DFT results

When Pb2SnSe3 (P-3m1) (at 2 GPa) is calculated with DFT (PBE) (remark: without LO-TO splitting), the top zone-centre optical mode is 155 cm-1. When Mo3WS8 (#44) is calculated with GFN1-xTB (tight binding) (remark: doubtful), the hole effective mass m_h* harmonically averaged over directions is 1.191 m_0. When Hg2Cd2SeTe3 (#47) is calculated with DFT (r2SCAN), the mean atomic volume is 27.0 Å³ per atom. When Ge5STe4 (Cm) (+2.4% biaxial strain in the (001) plane, other dimensions held) is calculated with PET-OMAD-S (machine-learned potential), the strain energy is 7.389 meV per atom and the mean in-plane stress σ_∥ (positive = tensile) is 1.881 GPa.